Calculated properties

Crystal & System & Method & Remark & Result \\
\hline
amorphous InGaZnO4 of low density (4.75 g/cm³) & 12 O atoms (those within 4 Å of the defect) at an O vacancy (charge +2; the missing O was bonded to 2 In and 1 Ga; nearest metals Ga at 1.7 Å, In at 2.5 Å, In at 2.7 Å, Zn at 3.1 Å and In at 3.4 Å) & r2SCAN & not checked against measurements; a learned potential made the glass; without the cell's charged background, about 0.2 eV higher per unit of positive charge & average defect-induced change in the initial-state O 1s binding energy of the same atoms 0.21 eV \\
monoclinic HfO2(010) between TiN(001) electrodes & model's 39 O atoms bonded to four Hf in the monoclinic HfO2(010) in a stack & PBEsol on r2SCAN geometries & atoms' shifts narrowly missed their lab check; one small model of the interface; the stack has a lower, rebuilt form; the shift's zero is unsure by a few tenths of an eV & average initial-state O 1s core-level shift relative to the mean binding energy 3–5.5 Å from the metal in monoclinic HfO$_2$(010) 0.49 eV; minimum initial-state O 1s core-level shift relative to the mean line position 3 to 5.5 Å from the metal in monoclinic HfO$_2$(010) 0.11 eV; maximum initial-state contribution to the O 1s chemical shift with respect to the average over monoclinic HfO$_2$(010) sites 3 to 5.5 Å from the metal 1.16 eV \\
a-In-Zn-O (cation ratio In:Zn = 2:1) & 16 non-hydroxyl O atoms (those within 4 Å of the defect) at an O vacancy holding two H (charge +2; as one H on metal and a hydroxyl; the missing O was bonded to 2 In and 2 Zn; nearest metals In at 2.0 Å, Zn at 2.1 Å, In at 2.7 Å, Zn at 3.3 Å and Zn at 3.4 Å) & r2SCAN & not checked against measurements; a learned potential made the glass; without the cell's charged background, about 0.2 eV higher per unit of positive charge & average defect-induced change in the initial-state O 1s binding energy of the same atoms 0.04 eV \\
a-InGaZnO (In:Ga:Zn = 3:1:2) & 12 O atoms (those within 4 Å of the defect) at interstitial H (charge -1; as H on metal; nearest metals In at 1.8 Å, Ga at 2.2 Å, Zn at 2.3 Å, In at 3.1 Å and In at 3.3 Å) & r2SCAN & not checked against measurements; a learned potential made the glass; usually not the lowest form at this charge; without the cell's charged background, about 0.2 eV higher per unit of positive charge & average defect-induced change in the initial-state O 1s binding energy of the same atoms -0.15 eV \\
a-InGaZnO (In:Ga:Zn = 1:1:4) & 17 O atoms (those within 4 Å of the defect) at an O vacancy holding two H (charge 0; as two H on metals; the missing O was bonded to 4 Zn; nearest metals Zn at 1.9 Å, Zn at 2.0 Å, Zn at 2.1 Å, Zn at 2.1 Å and Zn at 3.7 Å) & r2SCAN & not checked against measurements; a learned potential made the glass; includes a lasting rearrangement of the glass & average defect-induced change in the initial-state O 1s binding energy of the same atoms -0.06 eV \\
a-InGaZnO (In:Ga:Zn = 1:1:2) & 12 O atoms (those within 4 Å of the defect) at interstitial H (charge -1; as H on metal; nearest metals Ga at 1.7 Å, In at 1.9 Å, Zn at 2.7 Å, In at 3.1 Å and Zn at 3.2 Å) & r2SCAN & not checked against measurements; a learned potential made the glass; usually not the lowest form at this charge; without the cell's charged background, about 0.2 eV higher per unit of positive charge & average defect-induced change in the initial-state O 1s binding energy of the same atoms 0.10 eV \\
amorphous In-Ga-Zn oxide (In:Ga:Zn = 3:1:1) & 15 O atoms (those within 4 Å of the defect) at an O vacancy holding two H (charge 0; as two H on metals; the missing O was bonded to 3 In; nearest metals In at 2.0 Å, In at 2.2 Å, In at 2.5 Å, Zn at 2.6 Å and In at 3.6 Å) & r2SCAN & not checked against measurements; a learned potential made the glass & average defect-induced change in the initial-state O 1s binding energy of the same atoms 0.01 eV \\
a-In-Zn-O (cation ratio In:Zn = 1:1) & 13 O atoms (those within 4 Å of the defect) at an O vacancy holding one H (charge +1; as H on metal; the missing O was bonded to 1 In and 3 Zn; nearest metals Zn at 1.9 Å, In at 1.9 Å, Zn at 2.1 Å, Zn at 2.6 Å and Zn at 3.3 Å) & r2SCAN & not checked against measurements; a learned potential made the glass; without the cell's charged background, about 0.2 eV higher per unit of positive charge & average defect-induced change in the initial-state O 1s binding energy of the same atoms 0.10 eV \\
amorphous In-Ga-Zn oxide (In:Ga:Zn = 4:2:3) & 14 O atoms (those within 4 Å of the defect) at an O vacancy holding one H (charge -1; as H on metal; the missing O was bonded to 2 In and 1 Ga; nearest metals In at 1.9 Å, In at 2.1 Å, Ga at 2.9 Å, In at 3.1 Å and Ga at 3.2 Å) & r2SCAN & not checked against measurements; a learned potential made the glass; it may ionize in a larger cell; metals trap two of the electrons, and in HSE06 such forms are almost never as stable as charge +1; includes a lasting rearrangement of the glass; without the cell's charged background, about 0.2 eV higher per unit of positive charge & average defect-induced change in the initial-state O 1s binding energy of the same atoms -0.04 eV \\
a-InGaZnO (In:Ga:Zn = 1:3:2) & 13 O atoms (those within 4 Å of the defect) at an O vacancy holding one H (charge +1; as H on metal; the missing O was bonded to 3 Ga; nearest metals Ga at 1.7 Å, Ga at 1.9 Å, Ga at 2.0 Å, Zn at 3.5 Å and Zn at 3.5 Å) & r2SCAN & not checked against measurements; a learned potential made the glass; without the cell's charged background, about 0.2 eV higher per unit of positive charge & average defect-induced change in the initial-state O 1s binding energy of the same atoms 0.13 eV \\
a-InGaZnO (In:Ga:Zn = 3:2:1) & 102 O atoms, defect-free, melt-quenched sample 2 & r2SCAN & not checked against measurements; a learned potential made the glass & mean initial-state ΔE$_B$(O 1s) for the 11 sites with 3 In + 1 Ga coordination (zero at the mean of all O sites) 0.26 eV; mean initial-state ΔE$_B$(O 1s) for the 9 sites with 3 In + 1 Zn coordination (zero at the mean of all O sites) 0.19 eV; initial-state O 1s core-level shift (CLS) from the mean binding energy of all O sites, averaged over the 4 with 4 In nearest neighbours 0.05 eV; mean initial-state ΔE$_B$(O 1s) for the 12 sites with 1 In + 2 Ga coordination (zero at the mean of all O sites) 0.13 eV; average initial-state O 1s binding energy shift of the 3 atoms coordinated by 1 In, 2 Ga and 1 Zn relative to the overall O average 0.18 eV; average initial-state O 1s binding energy shift of the 11 atoms coordinated by 1 In, 1 Ga and 1 Zn relative to the overall O average -0.49 eV \\
HfO$_2$/SiO$_2$/Si(001) & model's 22 O atoms bonded to two Si in the amorphous SiO2 on the channel's lower face in a stack & PBEsol on HSE06 geometries & atoms' shifts narrowly missed their lab check; one small model of the interface; includes this model's interface dipole & initial-state ⟨ΔBE⟩ of O 1s vs. the interior average of the amorphous SiO$_2$ on top of the channel 0.05 eV; lowest O 1s binding energy shift in the initial-state approximation with respect to the average line position within the amorphous SiO$_2$ on top of the channel -0.59 eV; highest initial-state ΔE$_B$(O 1s) relative to the mean E$_B$ inside the amorphous SiO$_2$ layer on the upper side of the channel 0.71 eV \\